polar orthorhombic (Pca21) ZrO2 with Sr on 6.25% of the cation sites and compensating vacancies on 3.12% of the O sites (clamped to the polar phase's (001) plane at +2% biaxial strain, in its own lowest orientation, one quasi-random Zr30Sr2O62 cell) was studied in r2SCAN (remark: not checked against measurements), where its shortest pseudocubic lattice parameter equals 5.034 angstrom, its second-longest pseudocubic lattice parameter equals 5.180 angstrom and its longest edge of the pseudocubic cell equals 5.416 angstrom.
Within r2SCAN, an O atom (bonded to 1 Ga and 3 Zn; 2.62 Å from the defect) at an O vacancy holding one H (charge +1; as H on metal; the missing O was bonded to 1 Ga and 3 Zn; nearest metals Zn at 1.7 Å, Zn at 2.0 Å, Ga at 2.1 Å, Zn at 2.9 Å and Ga at 3.4 Å) in amorphous GaZnO_x (Ga/Zn = 1/1) (remark: not checked against measurements; a learned potential made the glass; without the cell's charged background, about 0.2 eV higher per unit of positive charge; with the core hole its sign may differ) is found to have an initial-state O 1s binding energy relative to the average for oxygen in the defect-free film of 0.56 eV and an initial-state contribution to the O 1s binding energy shift, referenced to the same atom with no defect present of 0.34 eV.